Calculated properties

pristine Al(111) after an uptake of 3.6 H atoms nm⁻², recoil ejection of AlH from the surface, entire AlH fragment knocked perpendicularly away from the surface, initially held by 6 Al–Al bonds with its Al atom 1.61 Å lower than the highest atom, lateral cell area 0.83 nm², 0 K by r2SCAN molecular dynamics (remark: this method missed its lab check on differences between elements' cohesive energies) => recoil energy threshold 3.54 eV, recoil threshold in units of the frozen-atom removal energy 1.12
amorphous Al2SiO5, reaction Al-O + HCl → Al-Cl + H-O of one molecule with one Al-O bond, at one 1.75 Å bond picked as typical, with the attacked Al bonded to 4 O, and the leaving O to 1 Si and 2 Al at angles of 116° and 150° to the bond by r2SCAN+rVV10 (remark: a learned potential made the glass; the attacked bond doesn't fully break; a higher saddle may lie on the way) => zero-point energy correction to the transition-state energy relative to the free gas and the empty glass 0.05 eV
V_O near the interface of orthorhombic HfO$_2$ with its (100) face on amorphous SiO$_2$, 5.7 Å on the HfO$_2$ (orthorhombic) side of interface 2, site bonded to 3 hafnium atoms by DFT-r2SCAN (remark: one site in one model; shallow levels aren't counted; a nearby site is lower; a lower state of another sort isn't counted) => favored charge state at E$_F$ = E$_V$ of orthorhombic HfO$_2$ 2 e, preferred charge state with E$_F$ at the bottom of the conduction band of orthorhombic HfO$_2$ -2 e
SiO$_2$/4H-SiC(11$\bar{2}$0) interface, Si atom (bonded to 4 C at 1.87 to 1.95 Å; 3.0 Å from the defect's centre; 3.8 Å into the 4H-SiC from the interface) at a Si vacancy (charge -1; spin moment 1 μB; 2.2 Å into the 4H-SiC from the interface) in a stack by DFT-HSE06 (remark: one small model of the interface; includes a wider rearrangement of the stack; atoms move off their sites) => silicon partial atomic charge (IAO scheme, ground state) 1.04 e
baddeleyite (O$_2$Zr), In replacing Zr, charge 0, spin 1/2, about C1 symmetry, nucleus: Zr with 7 O at 2.06 to 2.28 Å, 2.13 Å from the atom with the most spin by PBEsol on HSE06 geometries (remark: a lower, rearranged state exists; the isotropic part is numerically unsure by about 3 MHz; the isotropic part lacks core polarization) => isotropic hyperfine parameter a for zirconium-91 6.95 MHz
Sb at the coincidence interface of Mo(110) with β-Si3N4(0001), one solute atom per 1.05 nm², matched at 15:2 surface cells, rotated by 19.5°, Si3N4 strained by 3.6% and 1.5% by DFT-PBEsol (remark: the same calculation in r2SCAN missed its lab check; an idealized interface, with no sites tried inside the Si3N4; the fracture surfaces are metastable; the parted face has a broken bond, near which the guest sits; includes a transfer of charge that parted faces wouldn't have) => Rice-Wang ΔW$_{sep}$ per solute, solute retained on the cleaved Si$_3$N$_4$ surface (< 0 embrittling) -1.43 eV
MgSe$_8$Zn$_7$ (F$\bar{4}$3m), N interstitial, ordered alloy by DFT-HSE06 (remark: a lower state may be missing; this method missed its lab check) => max. stable charge state q 1 e, lowest thermodynamically stable charge state -1 e
SiH$_3$N(CH$_3$)$_2$(ad) → SiH$_2$N(CH$_3$)$_2$(ad) + H(ad) on Co/Si-terminated CoSi(100) precovered with CO at 3.4 × 10¹⁴ cm⁻², slab area 1.17 × 10⁻¹⁴ cm² per cell by optB88-vdW//rev-vdW-DF2 (remark: the same calculation in rev-vdW-DF2 missed its lab check on clean surfaces' barriers; the clean surface's value is doubtful) => coverage-induced shift of the transition-state energy from its clean-surface value, both relative to the gas phase -0.19 eV
amorphous mixed oxide of indium, gallium and zinc in the atomic proportions 3:1:2, 12 O atoms (those within 4 Å of the defect) at interstitial H (charge -1; as H on metal; nearest metals Zn at 1.7 Å, In at 1.8 Å, In at 2.8 Å, In at 2.8 Å and Ga at 3.4 Å) by DFT-r2SCAN (remark: not checked against measurements; a learned potential made the glass; usually not the lowest form at this charge; without the cell's charged background, about 0.2 eV higher per unit of positive charge) => mean initial-state O 1s core-level shift (CLS) in binding energy vs. the same atoms without the defect -0.09 eV
gaseous Sb(OH)(OiPr)2, name: hydroxodiisopropoxoantimony by binary-encounter-Bethe (BEB) theory on G0W0 levels//ωB97X-D3(BJ) (remark: not checked against measurements) => total electron-impact ionization cross section at 70 eV 26.9 Å², total electron-impact ionization cross section at 100 eV 26.5 Å², total electron-impact ionization cross section at 200 eV 21.3 Å², total electron-impact ionization cross section at 500 eV 12.6 Å², total electron-impact ionization cross section at 1000 eV 7.66 Å²
aqueous conversion of [Ru(C6H4O2)2(OH)(H2O)]²⁻ (octahedral, doublet, ligand bound by 4 phenolic O) to [Ru(C6H4O2)2(OH)(H2O)2]²⁻ (octahedral, doublet, ligand bound by 3 phenolic O), balanced by liquid water; ligand, in any protonation state: catecholate by PBE0-D3(BJ)/SMD//B3LYP-D4 with no outer waters (remark: not checked against measurements) => standard Gibbs free energy change at 25 °C 35.1 kJ/mol
ZnO (wurtzite), Ca content 8.33% of cation sites, (0001) epitaxial film, biaxial strain of +2%, alloy modelled by one Zn$_{44}$Ca$_4$O$_{48}$ SQS, spatially uniform P reversal passing through hexagonal BN-like layers by r2SCAN+rVV10 => V/N$_{cation}$ at the transition state 22.64 Å^3, saddle-point c/a ratio 1.408, theoretical energy band gap (at the transition state) 1.7 eV
amorphous mixed oxide of indium, gallium and zinc in the atomic proportions 2:3:1, O atom (neighbours Ga at 1.87 Å (which has 4 O), Ga at 1.88 Å (4 O), In at 2.09 Å (4 O); 3.1 Å from the defect) at an O vacancy holding one H (charge +1; as H on metal; the missing O was bonded to 2 In and 2 Ga; nearest metals Ga at 1.9 Å, Ga at 2.4 Å, In at 2.4 Å, In at 2.8 Å and In at 3.4 Å) by HSE06 ΔSCF on r2SCAN geometries (remark: not checked against measurements; a learned potential made the glass; without the cell's charged background, about 0.2 eV higher per unit of positive charge) => O 1s chemical shift in binding energy, referenced to the average of all O sites in the defect-free film 0.47 eV
reaction of the SiO$_2$ model cluster Si(OSiH$_3$)$_2$(OH)-OH with HF$_2$⁻ and NH$_4$⁺ in water that breaks the Si–O bond, reactants plus 3 explicit H2O, preformed etchant complex conc. 1 M, associative mechanism by PBE0-D3(BJ)/SMD//B3LYP-D4 (remark: this method missed its lab check) => Gibbs energy change ΔG for forming the prereaction complex from the separated reactants at 25 °C 6.2 kJ/mol, ΔG$_{TS1}$ relative to the sum of the isolated reactants (Si–F bond making, T = 25 °C) 52.9 kJ/mol, ΔG of the first intermediate (adduct) vs. separated reactants at 25 °C 38.0 kJ/mol, G$_{rel}$ of the 2nd TS (H transfer, 25 °C, reference: reactants at infinite separation) 57.4 kJ/mol, Gibbs free energy of the second intermediate (adduct) relative to the separated reactants at 25 °C 34.8 kJ/mol, free energy of adduct intermediate IM3 with respect to the isolated reactants at 25 °C 36.3 kJ/mol
AlN (P6$_3$mc), interstitial oxygen at an a-type threading edge dislocation (TED), Burgers vector 1/3⟨11-20⟩, line along [0001], glide plane (1-100), core structure: 4 ring, one defect per 10.0 Å of line by DFT-r2SCAN => shortest interatomic distance from O in the bulk crystal (charge state 0) 1.47 angstrom, Löwdin partial charge of O in the bulk for the 0 charge state -0.52 e, ΔV$_{rel}$ (bulk, q = 0) 9.0 Å^3
amorphous HfO2 with 6.7 OH per nm², then modified (added HF: 0.8 per nm²), recoil ejection of F from the surface, F bonded to 1 surface Hf atom and 0.48 Å lower than the highest atom, initial velocity along the outward normal, 1.19 nm² supercell, T = 0 K by HSE06 on r2SCAN geometries (remark: not checked against measurements; a learned potential made the glass) => energy to remove a neutral F atom to infinity without relaxation 7.16 eV
monoclinic Ga$_2$O$_3$, Si replacing Ga complexed with Fe replacing Ga, q = +1, S = 5/2, at the Ga site with 4 O neighbors (avg. 1.84 Å) and the Ga site with 6 O neighbors (avg. 2.00 Å), approximately Cs symmetry by DD-PBE0 on HSE06 geometries => net unpaired spin on all iron atoms combined 4.33 electrons, net unpaired spin on all gallium atoms combined 0.03 electrons, net unpaired spin on all oxygen atoms combined 0.64 electrons, net unpaired spin on all silicon atoms combined 0.00 electrons
NH$_2$/NH-terminated β-Si$_3$N$_4$(0001) (6.0 and 6.0 nm⁻², respectively), etch step (*N)2(*NH)Si(NH2) + HF(g) + HF(g) → (*N)(*NH)SiF(NH2) + *NH + HF(g) (HF breaking the Si-N back bond (to *N), with a second HF as the proton's relay), periodic surface cell, 1.50 nm² in area by RPBE//r2SCAN+rVV10 (remark: r2SCAN+rVV10 missed its lab check on barriers; a higher saddle may lie on the way; the saddle covers only a later part of the step; the saddle covers only part of the step) => reverse reaction barrier with an intermediate as the initial state 0.06 eV
AlH(CH$_3$)$_2$* → AlH(CH$_3$)* + CH$_3$* on the (110) face of IrAl, Al/Ir-terminated, with 2.9 PF$_3$ nm⁻² preadsorbed, slab area 1.02 × 10⁻¹⁴ cm² per cell by RPBE//rev-vdW-DF2 (remark: a bond is so stretched that an adsorbate may be little more than its pieces; the layer rearranges into a higher form than its reference, and a lower one may exist) => forward barrier E$_a$,fwd, referenced to the adsorbed reactant 0.56 eV, reverse barrier referenced to the products adsorbed separately 1.00 eV
HCOOH* dissociation into HCO* and OH* on Cl-precovered Ir(111) (7.8 Cl/nm²), slab area 1.03 × 10⁻¹⁴ cm² per cell by RPBE//rev-vdW-DF2 (remark: not checked against measurements; the layer rearranges into a higher form than its reference, and a lower one may exist; the search may have missed a lower arrangement of the layer) => ΔE$_{rxn}$ (species adsorbed separately) 1.51 eV
AlInP$_2$ (P$\bar{4}$m2), Ta interstitial by DD-RSH-CAM (remark: a lower state may be missing; a charge may not be stable; a further charge may be stable; this method missed its lab check) => max. stable charge state q 5 e, lowest thermodynamically stable charge state -1 e
dissociation SiH$_2$I$_2$* → SiH$_2$I* + I* on the Ni-terminated δ-Ni$_2$Si(100) surface (axis setting b < a < c) precovered with 22.9 Ni atoms per nm², slab area 1.05 × 10⁻¹⁴ cm² per cell by RPBE//rev-vdW-DF2 (remark: not checked against measurements; it may split as it lands; an adsorbed state may be short-lived) => ΔE$_{rxn}$ (species adsorbed separately) -2.31 eV
MgF$_2$(110) surface, ligand transfer F* + BCl3 → Cl* + BFCl2, which hands Cl to a top Mg atom (originally bonded to 5 F; already with 1 Cl in place of as many F), periodic surface cell, 1.58 nm² in area by r2SCAN+rVV10 => interatomic Cl-Mg distance in the activated complex (bond made by the reaction) 2.62 angstrom, interatomic B-F distance in the activated complex (bond made by the reaction) 1.39 angstrom, B-Cl separation at the saddle point (bond broken in the reaction) 2.56 angstrom, F-Mg distance at the transition state, a bond that the reaction breaks, shorter of two 2.21 angstrom, F–Mg distance at the saddle point, longer of two bonds broken by the reaction 3.09 angstrom, ν$_{imag}$ of the transition state (lower bound) 98 cm-1
anatase O$_2$Ti (I4$_1$/amd), Fe replacing Ti, total magnetization (μB): 4 for q = +2, 3 for q = +1 by DD-r2SCAN (remark: the same atoms are lower as another defect; the spin is unsure; such values missed their lab check) => vertical luminescence energy for conduction-band electron capture, initial defect charge +2 1.81 eV